Calculated properties

| Crystal | System | Method | Remark | Result |
|---|---|---|---|---|
| the asymmetric 96° grain boundary (1 -13 4)/(-1 5 5) in C49 ZrSi2 | - | RPBE | not checked against measurements | γGB 0.9 J/m² |
| Al adatom on free-standing 1L 1H-WSe2 with one top-face Se atom exchanged for O | adatom arriving from the upper side, at its relaxed position, 81-atom periodic layer | r2SCAN+rVV10 | the spin state depends on the k-mesh | absolute HOMO level on the vacuum scale, atom side -3.76 eV; lowest unoccupied molecular orbital (LUMO) energy with respect to the vacuum on the atom's side of the sheet -3.67 eV |
| the second intermediate in the aqueous cleavage of the Hf-O bond of Hf(OH)3-OHf(OH)3 (a cluster model of HfO2) by H2SO4 | 3 further explicit waters, etchant at 1 mol/L, its parts already together, a path on which the metal first binds the new group; at this point: with the bond whole and a new group other than water on the metal | ωB97M-V/SMD//B3LYP-D4 | - | Hf-O Wiberg bond order (bond to the leaving group) 0.28; intrinsic atomic orbital partial charge on the central hafnium atom 1.76 e; q_IAO(leaving O) -0.67 e |
| reduced-density amorphous InGaZnO4 (ρ = 5.24 g cm⁻³) | Ga atom (bonded to 4 O at 1.81 to 1.89 Å) (the 3rd highest in coupling of 3 such), pristine structure from quench run 1 | LAK on r2SCAN geometries | such values missed their lab check; a learned potential made the glass | ⁷¹Ga NMR quadrupolar coupling parameter C_Q -15.4 MHz |